First-principles data

We ran DFT-r2SCAN on In6Al2Sb5PAs2 [Imm2] and found that its energy relative to the composition-weighted average of In3AlP3As and In3AlSb3As in their Amm2 forms is 21.52 meV/atom.
We ran vdW-DF3-opt2 on In6Al2Sb3P3As2 [Cm] (remark: doubtful: it includes the strain energy of another functional's geometry) and found that its energy relative to the composition-weighted average of In3AlP3As and In3AlSb3As in their Amm2 forms is 40.97 meV/atom.
When In3AlSbP2As [Ima2] is calculated with SCAN0 (remark: doubtful: it includes the strain energy of another functional's geometry), the energy relative to the composition-weighted average of In3AlP3As and In3AlSb3As in their Amm2 forms is 39.78 meV/atom.